Calculated properties

With r2SCAN+D3(BJ), we obtain for trigonal Rh3P3I5Cl (P31m, No. 157) (remark: without LO-TO splitting) a highest zone-center phonon frequency of 474 cm-1. With WC, we obtain for tetragonal AgSbSn2 (P4/mmm, No. 123) (remark: doubtful: differences from other cells or methods may come from unequal k-meshes, smearings or other settings; without LO-TO splitting) a highest zone-center phonon frequency of 117 cm-1. Calculations on monoclinic aluminum tantalate (C2/m, No. 12) with PBEsol (remark: without LO-TO splitting) yield a highest zone-center phonon frequency of 938 cm-1. With PBEsol, we obtain for Sc4GaN5 (I4/m) (remark: without LO-TO splitting) a highest zone-center phonon frequency of 570 cm-1. Calculations on MgLaAg2Zn2 (P-3m1) with PBEsol (remark: without LO-TO splitting) yield a highest zone-center phonon frequency of 211 cm-1. Calculations on Ba3V2O8 (R-3m) with r2SCAN (remark: without LO-TO splitting) yield a highest zone-center phonon frequency of 872 cm-1. With PBEsol, we obtain for monoclinic Sn2Ge2S3Se (Cm, No. 8) (biaxial ε∥ = +2%, (001) plane) (remark: without LO-TO splitting) a highest zone-center phonon frequency of 233 cm-1. Calculations on LiTiRhPb (F-43m) with r2SCAN (remark: without LO-TO splitting) yield a highest zone-center phonon frequency of 380 cm-1. With EAM (force field), we obtain for TaTiW8 (P-1) (remark: without LO-TO splitting) a highest zone-center phonon frequency of 290 cm-1. With r2SCAN, we obtain for CuGeAsTe (R3m) (remark: without LO-TO splitting) a highest zone-center phonon frequency of 246 cm-1. With HISS, we obtain for ScPdCuGe2 (I-4m2) (remark: without LO-TO splitting) a highest zone-center phonon frequency of 313 cm-1. With PET-MAD-S 1.6 (machine-learned potential), we obtain for tetragonal LiSrAs (P4/nmm, No. 129) (fixed LiSrP cell) (remark: without LO-TO splitting) a highest zone-center phonon frequency of 400 cm-1.